Computed values

Crystal; Space group; Theory; Remark; Energy of mixing from Si and Ge in the I4/mmm structure [meV/atom]
Si3Ge; Fmm2; PBE0; doubtful: it includes the strain energy of another functional's geometry; 17.96